formula	space group	case	functional	remark	result
skutterudite Co2Ge3S3 (11-20) surface	-	S-terminated, with Ge beneath, from the bulk band edges	HSE06	-	ionization energy 4.97 eV
SrRhTeO6 (0001) surface	P-31c, trigonal	terminated by a half-occupied layer of Sr, with 3 O beneath	r2SCAN	-	outward relaxation of surface Sr atoms relative to the slab center -0.48 Å
ZnO (zinc oxide)	-	Sn on the Zn site paired with the Zn vacancy (Sn_Zn–V_Zn)	HSE06	-	E_b for Fermi energy at the valence band edge (positive = bound) 0.58 eV; E_b for Fermi energy at mid-gap (positive = bound) 2.21 eV; E_b for Fermi energy at the conduction band edge (positive = bound) 1.99 eV; E_b for neutral pair from neutral constituents (positive = bound) 5.22 eV
Cu2O (cuprous oxide)	Pn-3m, cubic	Zn on the Cu site paired with Zn on the Cu site (Zn_Cu–Zn_Cu)	HSE06	-	E_b for Fermi energy at the valence band edge (positive = bound) -0.36 eV; E_b for Fermi energy at mid-gap (positive = bound) 0.15 eV; E_b for neutral pair from neutral constituents (positive = bound) 0.88 eV
wurtzite AlN	P63mc	interstitial H next to interstitial N	HSE06	-	E_b for H_i^{1+} + N_i^{1+} -> (H_i–N_i)^{2+} (positive = bound) -0.26 eV; E_b for H_i^{1+} + N_i^{0} -> (H_i–N_i)^{1+} (positive = bound) 1.54 eV; E_b for H_i^{1+} + N_i^{1-} -> (H_i–N_i)^{0} (positive = bound) 2.34 eV; E_b for H_i^{1-} + N_i^{1-} -> (H_i–N_i)^{2-} (positive = bound) -0.03 eV
HoAsO4	I41/amd	interstitial As	r2SCAN with HSE06 band edges	4f levels left out	transition level ε(5+/3+) measured from the VBM 0.98 eV; transition level ε(5+/3+) measured down from the CBM 5.09 eV; transition level ε(3+/1+) measured from the VBM 2.27 eV; transition level ε(3+/1+) measured down from the CBM 3.80 eV; transition level ε(1+/0) measured from the VBM 4.14 eV; transition level ε(1+/0) measured down from the CBM 1.93 eV
SrAu3Ge (201) surface	P4/nmm, tetragonal	Ge-terminated, with Au beneath	r2SCAN	-	surface formation energy 0.62 J/m²
FeCo3Al2	P4/mmm	(110) surface, ending in FeCo3Al2 over FeCo3Al2	r2SCAN	-	outward relaxation of surface Fe atoms relative to the slab center -0.04 Å; outward relaxation of surface Co atoms relative to the slab center -0.01 Å; outward relaxation of surface Al atoms relative to the slab center 0.07 Å
BaAg2SnSeS3	P1, triclinic	Ba vacancy (V_Ba)	r2SCAN+rVV10 with HSE06 band edges	-	transition level ε(0/1-) measured from the VBM 0.04 eV; transition level ε(0/1-) measured down from the CBM 1.17 eV; transition level ε(1-/2-) measured from the VBM 0.17 eV; transition level ε(1-/2-) measured down from the CBM 1.04 eV
C20H26O16Zn2	P-1	(1-10) surface, ending in O (out of ZnC3HO2) over H, C, O, ZnC3HO (out of ZnC3HO2) and CO	r2SCAN+rVV10	-	outward relaxation of surface O atoms relative to the slab center -0.96 Å
Cd5ZnO6 (11-1) surface	C2/m, monoclinic	O-terminated, with 2 Cd beneath, from the bulk band edges	r2SCAN	-	conduction band minimum below the vacuum level 5.11 eV
ordered W0.5Mo0.5S2	P-3m1, trigonal	W vacancy (V_W), growth conditions giving the lowest defect formation energy	r2SCAN+rVV10 with HSE06 band edges	-	energy of formation for net charge 0 with the electron chemical potential at the VBM 4.08 eV; energy of formation for net charge -1 with the electron chemical potential at the VBM 4.47 eV; energy of formation for net charge -2 with the electron chemical potential at the VBM 5.17 eV
Mg6GeO8	Fm-3m	Ge on Mg's site	r2SCAN with HSE06 band edges	further charges may be stable	transition level ε(2+/0) measured from the VBM 4.06 eV; transition level ε(2+/0) measured down from the CBM 2.12 eV
Ca2Zn6Ga (10-11) surface	P-3m1, trigonal	Ca-terminated, with Zn beneath	r2SCAN	-	outward relaxation of surface Ca atoms relative to the slab center -0.15 Å
LaGe5	Immm	(103) surface, ending in LaGe5 over LaGe5	r2SCAN	-	work function φ 4.00 eV
Mg3BN3 (magnesium boron nitride)	P4/mmm, tetragonal	Mg vacancy (V_Mg), lattice site 2h, frac. coords 0.5 0.5 0.26, in the growth limit where the defect forms most readily	r2SCAN with HSE06 band edges	further charges may be stable	formation energy with the Fermi level at midgap 2.10 eV
zincblende Si0.5Ge0.5	F-43m, cubic	Sn on the Ge site (Sn_Ge), alloy in an ordered configuration	HSE06	Sn_Ge(0) can rearrange into a lower defect	spin magnetic moment in the 0 charge state 0 μ_B
Mg3NF3	Pm-3m, cubic	neutral F vacancy (V_F), in the fluorine-rich limit	r2SCAN	-	formation energy without structural relaxation 6.95 eV; change in net magnetisation 1 μ_B
low quartz (silica)	-	Ge on the Si site paired with S on the O site (Ge_Si–S_O)	HSE06	-	transition level ε(1+/0) measured from the VBM 1.33 eV; transition level ε(1+/0) measured down from the CBM 6.45 eV; transition level ε(0/1-) measured from the VBM 6.84 eV; transition level ε(0/1-) measured down from the CBM 0.94 eV
Mg5CdS6	C2/m, monoclinic	F on the S site (F_S), 4i position, fractional coordinates 0.24, 0, 0.76	r2SCAN with HSE06 band edges	-	N_unpaired (q = +1) 0.00; N_unpaired (q = 0) 1; N_unpaired (q = -1) 0.00
MgBeSi2P4	I-4	(110) surface, ending in MgSiP2 over P and, on the other side, ending in P over BeSi	r2SCAN	-	surface energy averaged over both terminations 0.96 J/m²; energy of the lowest unoccupied surface state below the CBM 0.47 eV; mean direction-averaged surface stress (tensile positive) 1.0 N/m
PtSiSb	Pbca, orthorhombic	H at an interstitial site (H_i)	HSE06	-	transition level ε(1+/0) measured from the VBM 0.38 eV; transition level ε(1+/0) measured down from the CBM 0.00 eV
Cs2In2(Te4O10)(TeO3)2	P-1	(012) surface, ending in O over half a plane of Te, O, O and O, from the bulk band edges	r2SCAN	-	conduction band minimum below the vacuum level 2.72 eV
beta-silicon nitride	-	C on the Si site paired with O on the N site (C_Si–O_N)	HSE06	some electrons of C_Si–O_N(-3) may be the host's own	spin magnetic moment in the -3 charge state 0 μ_B